{"compound": "C7H7CuINO", "space_group": "P212121, #19", "method": "r2SCAN+rVV10", "energy above the ground-state hull [meV per atom]": 218, "cohesive energy per atom [eV atom⁻¹]": 4.79, "mass density [g cm⁻³]": 2.49, "spin-orbit-corrected formation energy per atom [eV atom⁻¹]": -0.143}